DFT results

- Cd4HgS4Se in R3m, no. 160: PET-OMat-S (machine-learned potential) formation enthalpy -0.5 eV/atom
- Hf3O8Sr2 in C2/m, no. 12: SevenNet-l3i5 (machine-learned potential) formation enthalpy -3.4 eV/atom
- GaSbSi in P-3m1, no. 164: MS1 formation enthalpy 0.1 eV/atom
- Zr4TiIn in P4/mmm: MACE-MPA-0 (machine-learned potential) formation enthalpy -0.1 eV/atom
- SeTeZr in C2/m, no. 12: r2SCAN+rVV10+SOC (remark: doubtful: it includes the strain energy of another functional's geometry) formation enthalpy -1.3 eV/atom
- BaO4W in P21/m, no. 11: DFT-LDA formation enthalpy -2.9 eV/atom; vs observed: BaO4W (I41/a): formation enthalpy -407.7 kcal/mol (298 K)
- BeCd5S4Se2 in Cm, no. 8: optB88-vdW (remark: doubtful: it includes the strain energy of another functional's geometry) formation enthalpy -0.7 eV/atom
- AgAsCl6K in C2, no. 5: optB88-vdW formation enthalpy -1.1 eV/atom